| Crystal | Space group | Theory | Result |
|---|---|---|---|
| ScHfZnIn | P4mm | r²SCAN | plasma frequency 3.01 eV; r.m.s. Fermi speed 3.85 ×10⁵ m/s; product of resistivity and mean free path 24.2 ×10⁻¹⁶ Ω m²; lowest plasma frequency ωp 2.30 eV; ħω_p (max) 3.31 eV; ρλ product along the best axis 20.4 ×10⁻¹⁶ Ω m² |
| orthorhombic Sc2PtCu2 | Immm | r²SCAN | EFG Vzz (Sc) 1.83 ×10²¹ V/m²; asymmetry parameter η of the Sc EFG tensor 0.03; Sc quadrupolar coupling constant CQ (absolute value) 9.72 MHz; maximum scandium nuclear quadrupole resonance (NQR) frequency 2.08 MHz; EFG Vzz (Cu) 9.03 ×10²¹ V/m²; asymmetry parameter η of the Cu EFG tensor 0.32 |
| monoclinic Ca4Nb2O9 | P21/c | HSE | theoretical minimum vertical gap between the valence and conduction bands 4.65 eV; theoretical band gap including spin-orbit coupling 4.60 eV |
| Hf5MnCo4 | P4/mmm | r²SCAN | net magnetization 0.32 μB per atom |
| CsHgAsCl6 | P312 | r²SCAN+rVV10 | energy separation between the two highest valence bands 0.35 eV |
| rhombohedral FrIO3 | R3m | r²SCAN with spin–orbit coupling | spin-orbit-induced spin splitting in the valence band 20 meV; spin-splitting parameter α of the valence band 0.25 eV Å; SOC-induced conduction-band spin splitting 43 meV; coefficient α of the linear-in-k spin splitting in the conduction band 0.50 eV Å |
| tetragonal Y3Ru2Ga | P4/mmm | r²SCAN | Ga quadrupolar coupling constant CQ (absolute value) 3.27 MHz; maximum gallium nuclear quadrupole resonance (NQR) frequency 1.63 MHz |
| monoclinic Li3LaY2Te6 | C2/m | r²SCAN+rVV10 | mean atomic volume 29.4 Å^3/atom |